Computed values

The reaction MoCl5 → MoCl4* + Cl* at a full inhibitor layer of trimethoxy(propyl)silane (bound by Si(nPr)(OMe)3 → SiC6H15O3* + ½ H2; 1.8 per nm²) on bare Pt(111) surface (1.67 nm² supercell, gas pressure 10 Pa) was studied in transition-state theory on rev-vdW-DF2//r2SCAN+rVV10 (remark: not checked against measurements; from a constrained structure, not a true saddle; its electronic state is in doubt; the adsorbed precursor is ionized, so this holds only at about one per cell; the inhibitors move aside, over an unknown barrier; the rate leaves out the wait in a deeper state, so may be far too fast; the top may be a constrained point on the way into the layer; with estimated vibrations), where its Arrhenius activation energy of the reaction from the adsorbed state at 400 °C equals 0.45 eV, its log10 k_fwd (k_fwd in s⁻¹, adsorbed reactant) at 400 °C equals 8.8 and its base-10 logarithm of the per-site forward rate in s⁻¹ at 400 °C, assuming no reverse reaction equals 3.3.
Within transition-state theory on HSE06-D3(BJ)//r2SCAN+rVV10, the reaction O-H* + HfCp(NMe2)3 → O-Hf(C5H5)(NMe2)2* + HNMe2 (HfCp(NMe2)3 = (cyclopentadienyl)tris(dimethylamido)hafnium) at a full inhibitor layer of trichloro(propyl)silane (bound by Si(nPr)Cl3 + H* → SiC3H7Cl2* + HCl; 2.5 per nm²) on amorphous HfO2 surface bearing 6.7 OH groups per nm² (1.19 nm² supercell, gas pressure 10 Pa) (remark: not checked against measurements; a higher saddle may lie on the way; a spectator ligand has slipped on or left its metal; an unconfirmed saddle; one patch of a glass that a learned potential made; with estimated vibrations) is found to have an Arrhenius activation energy of the reaction from the adsorbed state at 250 °C of 2.88 eV, a log10 k_fwd (k_fwd in s⁻¹, adsorbed reactant) at 250 °C of -19.7, a log10(k_rev/s⁻¹) at 250 °C of 8.8 and a log10 of the reactive sticking probability at 250 °C of -31.3.
Within transition-state theory on r2SCAN+rVV10, the reaction N-H* + HfCp(NMe2)3 → N-Hf(C5H5)(NMe2)2* + HNMe2 (HfCp(NMe2)3 = (cyclopentadienyl)tris(dimethylamido)hafnium) on AlN(0001) surface terminated by NH2 on three quarters of the top Al and by NH3 on the remaining quarter (1.00 nm² supercell, gas pressure 10 Pa) (remark: this method missed its lab check on sticking probabilities; an upper limit; the polar slab has an unscreened field; the product isn't quite the equation's) is found to have an Arrhenius activation energy of the reaction from the adsorbed state at 250 °C of 2.10 eV, a log10 of the pre-exponential factor for the reaction from the adsorbed state in s⁻¹ at 250 °C of 11.0, a log10 k_fwd (k_fwd in s⁻¹, adsorbed reactant) at 250 °C of -9.2 and a log10 of the reactive sticking probability at 250 °C of -21.8.
Within transition-state theory on optB88-vdW//r2SCAN+rVV10, the reaction [CH3O]* + Ru(tmm)(CO)3 → [CH3O]Ru(tmm)(CO)2* + CO (Ru(tmm)(CO)3 = tricarbonyl(trimethylenemethane)ruthenium) at a full inhibitor layer of trimethoxy(propyl)silane (bound by Si(nPr)(OMe)3 → SiC5H13O2* + CH3O*; 1.7 per nm²) on clean TiN(100) surface (1.78 nm² supercell, gas pressure 10 Pa) (remark: not checked against measurements; from a constrained structure, not a true saddle; its electronic state is in doubt; the constraint may raise the top; with estimated vibrations) is found to have an Arrhenius activation energy of the reaction from the adsorbed state at 250 °C of 2.33 eV and a log10 k_fwd (k_fwd in s⁻¹, adsorbed reactant) at 250 °C of -9.2.
Within transition-state theory on rev-vdW-DF2//r2SCAN+rVV10, the reaction BuCCH → C6H9* + H* (by C-H scission; BuCCH = 1-hexyne) on bare W(110) (1.13 nm² cell, gas at 10 Pa) (remark: this method missed its lab check on sticking probabilities) is found to have an Arrhenius activation energy of the reaction from the adsorbed state at 250 °C of 1.01 eV, a log10 k_fwd (k_fwd in s⁻¹, adsorbed reactant) at 250 °C of 3.9, a log10(k_rev/s⁻¹) at 250 °C of 3.0 and a log10 of the reactive sticking probability at 250 °C of 0.0.
Within transition-state theory on r2SCAN+rVV10, the reaction Mo(CO)6 → Mo(CO)5* + CO on a-SiO2 surface terminated by 4.1 Si-CH3 nm⁻² (1.45 nm² supercell, gas pressure 10 Pa) (remark: this method missed its lab check on sticking probabilities; may include the release of crowding strain; one patch of a glass that a learned potential made; the slab may have a lower form) is found to have an Arrhenius activation energy of the reaction from the adsorbed state at 250 °C of 1.35 eV, a log10 of the pre-exponential factor for the reaction from the adsorbed state in s⁻¹ at 250 °C of 13.7, a log10 k_fwd (k_fwd in s⁻¹, adsorbed reactant) at 250 °C of 0.7, a log10(k_rev/s⁻¹) at 250 °C of 9.3 and a log10 of the reactive sticking probability at 250 °C of -11.8.
Within transition-state theory on HSE06-D3(BJ)//r2SCAN+rVV10, the reaction [C2H5O]* + Ru(tmm)(CO)3 → [C2H5O]Ru(tmm)(CO)2* + CO (Ru(tmm)(CO)3 = tricarbonyl(trimethylenemethane)ruthenium) at a full inhibitor layer of ethanol (bound by EtOH + OH* → C2H5O* + H2O; 4.1 per nm²) on amorphous TiO2 surface bearing 4.1 OH groups per nm² (1.46 nm² supercell, gas pressure 10 Pa) (remark: not checked against measurements; an unconfirmed saddle; one patch of a glass that a learned potential made; with estimated vibrations) is found to have an Arrhenius activation energy of the reaction from the adsorbed state at 250 °C of 1.69 eV, a log10 k_fwd (k_fwd in s⁻¹, adsorbed reactant) at 250 °C of -3.5, a log10(k_rev/s⁻¹) at 250 °C of 9.1 and a log10 of the reactive sticking probability at 250 °C of -14.8.
The reaction N-H* + Ru(EtCp)2 → N-Ru(EtCp)* + EtCpH (Ru(EtCp)2 = bis(ethylcyclopentadienyl)ruthenium) at a full inhibitor layer of methanesulfonic acid (bound by MeSO3H + NH2* → CH3SO3* + NH3; 3.4 per nm²) on NH2/NH-terminated amorphous Si3N4 (4.3 NH2/nm², 4.3 NH/nm²) (1.16 nm² supercell, gas pressure 10 Pa) was studied in transition-state theory on HSE06-D3(BJ)//r2SCAN+rVV10 (remark: not checked against measurements; a higher saddle may lie on the way; its edge-sharing tetrahedra may be unusually reactive; one patch of a glass that a learned potential made; the slab has a lower form; with estimated vibrations), where its Arrhenius activation energy of the reaction from the adsorbed state at 250 °C equals 4.43 eV, its log10 k_fwd (k_fwd in s⁻¹, adsorbed reactant) at 250 °C equals -29.7, its log10(k_rev/s⁻¹) at 250 °C equals 5.0 and its log10 of the reactive sticking probability at 250 °C equals -41.0.
Within transition-state theory on rev-vdW-DF2//r2SCAN+rVV10, the reaction RuO4 → RuO4* (between the inhibitors) at a full inhibitor layer of butanoic acid (bound by nPrCOOH → C4H7O2* + ½ H2; 6.1 per nm²), less one molecule per cell, on bare Cu(111) surface (1.48 nm² supercell, gas pressure 10 Pa) (remark: not checked against measurements; from a constrained structure, not a true saddle; the adsorbed precursor is ionized, so this holds only at about one per cell; the inhibitors move aside, over an unknown barrier; the top may be a constrained point on the way into the layer; with estimated vibrations) is found to have an Arrhenius activation energy of the reaction from the adsorbed state at 250 °C of 0.33 eV and a log10 k_fwd (k_fwd in s⁻¹, adsorbed reactant) at 250 °C of 8.9.
Within transition-state theory on r2SCAN+rVV10, the reaction C2H5S* + H2 → EtSH + H* at a full inhibitor layer of ethanethiol (bound by EtSH + OH* → C2H5S* + H2O; 4.5 per nm²) on amorphous Al2O3 surface bearing 7.2 OH groups per nm² (1.11 nm² supercell, gas pressure 10 Pa) (remark: this method missed its lab check on layers' densities and losses; an approximate top, which may be no true saddle; one patch of a glass that a learned potential made; the slab has a lower form) is found to have an Arrhenius activation energy of the reaction from the adsorbed state at 250 °C of 1.40 eV, a log10 of the pre-exponential factor for the reaction from the adsorbed state in s⁻¹ at 250 °C of 10.0, a log10 k_fwd (k_fwd in s⁻¹, adsorbed reactant) at 250 °C of -3.5, a log10(k_rev/s⁻¹) at 250 °C of 5.1 and a log10 of the reactive sticking probability at 250 °C of -16.7.
The reaction Hf(NMe2)4 → C8H23HfN4* + H* (by C-H scission; Hf(NMe2)4 = tetrakis(dimethylamido)hafnium) at a full inhibitor layer of (dimethylamino)trimethylsilane (bound by SiMe3(NMe2) → SiC5H14N* + ½ H2; 1.9 per nm²) on bare Ru(0001) surface (1.57 nm² supercell, gas pressure 10 Pa) was studied in transition-state theory on optB88-vdW//r2SCAN+rVV10 (remark: not checked against measurements; the inhibitors move aside, over an unknown barrier; with estimated vibrations), where its Arrhenius activation energy of the reaction from the adsorbed state at 250 °C equals 0.96 eV, its log10 k_fwd (k_fwd in s⁻¹, adsorbed reactant) at 250 °C equals -0.7, its log10(k_rev/s⁻¹) at 250 °C equals 7.9 and its log10 of the reactive sticking probability at 250 °C equals -12.6.
The reaction O-H* + Ru(acac)2(CO)2 → O-Ru(acac)(CO)2* + Hacac (Ru(acac)2(CO)2 = bis(acetylacetonato)dicarbonylruthenium) on amorphous MoO3 with 4.1 OH/nm² (model of the native oxide on Mo) (1.46 nm² supercell, gas pressure 10 Pa) was studied in transition-state theory on rev-vdW-DF2//r2SCAN+rVV10 (remark: this method missed its lab check on sticking probabilities; an upper limit; from a constrained structure, not a true saddle; one patch of a glass that a learned potential made; with estimated vibrations), where its Arrhenius activation energy of the reaction from the adsorbed state at 250 °C equals 0.80 eV, its log10 k_fwd (k_fwd in s⁻¹, adsorbed reactant) at 250 °C equals 3.4 and its log10 of the reactive sticking probability at 250 °C equals -7.1.
The reaction O-H* + Hf(NMe2)4 → O-Hf(NMe2)3* + HNMe2 (Hf(NMe2)4 = tetrakis(dimethylamido)hafnium) at a full inhibitor layer of aniline (bound by aniline + OH* → C6H6N* + H2O; 4.3 per nm²), less one molecule per cell, on amorphous InGaZnO4 surface bearing 6.9 OH groups per nm² (1.16 nm² supercell, gas pressure 10 Pa) was studied in transition-state theory on r2SCAN+rVV10 (remark: not checked against measurements; one patch of a glass that a learned potential made; the slab has a lower form; with estimated vibrations), where its Arrhenius activation energy of the reaction from the adsorbed state at 250 °C equals 0.87 eV, its log10 of the pre-exponential factor for the reaction from the adsorbed state in s⁻¹ at 250 °C equals 8.9, its log10 k_fwd (k_fwd in s⁻¹, adsorbed reactant) at 250 °C equals 0.6, its log10(k_rev/s⁻¹) at 250 °C equals 7.2 and its log10 of the reactive sticking probability at 250 °C equals -10.8.
Within transition-state theory on HSE06-D3(BJ)//r2SCAN+rVV10, the reaction SnCl4 → SnCl3* + Cl* (opening one of the surface's Si-Si bonds) on Si(100)-(2×1) with Cl-Si-Si-Cl surface dimers (one Cl per dimer atom) (1.18 nm² supercell, gas pressure 10 Pa) (remark: r2SCAN+rVV10 missed its lab check on sticking probabilities; a lower path may exist; its electronic state is in doubt) is found to have an Arrhenius activation energy of the reaction from the adsorbed state at 250 °C of 2.44 eV, a log10 k_fwd (k_fwd in s⁻¹, adsorbed reactant) at 250 °C of -10.8, a log10(k_rev/s⁻¹) at 250 °C of 4.8 and a base-10 logarithm of the per-site forward rate in s⁻¹ at 250 °C, assuming no reverse reaction of -19.7.
Within transition-state theory on optB88-vdW//r2SCAN+rVV10, the reaction [C4H9S]* + MoCl5 → Cl* + [C4H9S]MoCl4 at a full inhibitor layer of butanethiol (bound by BuSH + OH* → C4H9S* + H2O; 5.7 per nm²) on wurtzite CoO(0001) with 5.7 bridging OH per nm² (a model of cobalt's native oxide) (1.40 nm² cell, gas at 10 Pa) (remark: not checked against measurements; a higher saddle may lie on the way; from a constrained structure, not a true saddle; its electronic state is in doubt; this method nearly closes the oxide's gap; with estimated vibrations) is found to have an Arrhenius activation energy of the reaction from the adsorbed state at 400 °C of 2.28 eV, a log10 k_fwd (k_fwd in s⁻¹, adsorbed reactant) at 400 °C of -4.7 and a log10 of the reactive sticking probability at 400 °C of -15.6.
The reaction Cl* + SiH3Me → H* + SiH2MeCl (SiH3Me = methylsilane) on Si0.5Ge0.5(100)-(2×1) with the dangling bond of each dimer atom saturated by one Cl (1.22 nm² supercell, gas pressure 10 Pa) was studied in transition-state theory on ωB97M-V//r2SCAN+rVV10 (remark: r2SCAN+rVV10 missed its lab check on sticking probabilities; one random arrangement of the alloy), where its Arrhenius activation energy of the reaction from the adsorbed state at 250 °C equals 1.20 eV, its log10 k_fwd (k_fwd in s⁻¹, adsorbed reactant) at 250 °C equals -0.5, its log10(k_rev/s⁻¹) at 250 °C equals -2.4 and its log10 of the reactive sticking probability at 250 °C equals -13.9.